GePN₃ [P2₁, No. 4] | Boltzmann equation in r2SCAN | proportion of the phonon thermal conductivity due to interband tunnelling at 300 K in r2SCAN: 0.12 % | lattice thermal conductivity anisotropy ratio κ_max/κ_min at 300 K (BTE, r2SCAN): 1.29 | 300 K lattice thermal conductivity (LTC) in the lowest-κ direction from r2SCAN Boltzmann transport calculations: 49.87 W/(m·K) | mean phonon Γ/ω (r2SCAN, 300 K): 0.5 % | direction-averaged lattice contribution to the thermal conductivity at 300 K from Boltzmann transport theory at the r2SCAN level: 56.39 W/(m·K)
Lu₂O₂(O₂) [C2/m, No. 12] | Boltzmann equation in r2SCAN | proportion of the phonon thermal conductivity due to interband tunnelling at 300 K in r2SCAN: 0.75 % | lattice thermal conductivity anisotropy ratio κ_max/κ_min at 300 K (BTE, r2SCAN): 1.25 | 300 K lattice thermal conductivity (LTC) in the lowest-κ direction from r2SCAN Boltzmann transport calculations: 18.12 W/(m·K) | mean phonon Γ/ω (r2SCAN, 300 K): 1.1 % | direction-averaged lattice contribution to the thermal conductivity at 300 K from Boltzmann transport theory at the r2SCAN level: 20.81 W/(m·K)